Computed values

At the r2SCAN+U+rVV10 level, In2Cd2Se5 [R3m] shows an enthalpy of formation of -0.7 eV atom⁻¹.
At the r2SCAN meta-GGA level, LuSc2WRu4 [R-3m] shows an enthalpy of formation of -0.5 eV atom⁻¹.
At the r2SCAN meta-GGA level, CdHg3Ca2O6 [P6_3/mcm] shows an enthalpy of formation of -1.6 eV atom⁻¹.
According to r2SCAN meta-GGA, Ru3Co3Y2B4 [P6/mmm] has an enthalpy of formation of -0.4 eV atom⁻¹.
At the r2SCAN meta-GGA level, Ca3MgTe4 [Pm-3m] shows an enthalpy of formation of -1.7 eV atom⁻¹.
According to r2SCAN meta-GGA, Sc10C5Sb4HF [P3m1] has an enthalpy of formation of -1.1 eV atom⁻¹.
According to r2SCAN+U, Mo8TiAl7O24 [Pm] has an enthalpy of formation of -2.6 eV atom⁻¹.
According to r2SCAN+rVV10, Mg4PoSe3 [P-6m2] has an enthalpy of formation of -1.2 eV atom⁻¹.
At the r2SCANh level, In7Y8PbO24 [P-1] shows an enthalpy of formation of -2.8 eV atom⁻¹.
According to r2SCAN+rVV10, Sc2TeS2 [Immm] has an enthalpy of formation of -1.9 eV atom⁻¹.
According to r2SCAN meta-GGA, Cu9Mg2GaSn4Te16 [P-4] has an enthalpy of formation of -0.3 eV atom⁻¹.
At the r2SCAN+rVV10 level, AlNaS2 [R-3m] shows an enthalpy of formation of -1.4 eV atom⁻¹.